First-principles data

Compound & Symmetry & Functional & Mean distance from the Na site to its 4 nearest neighbours [Å] \\
\hline
GaHg$_{2}$NaSe$_{3}$S & Cm & r²SCAN & 2.797 \\
InCd$_{2}$NaS$_{4}$ & Cm & r²SCAN & 2.649 \\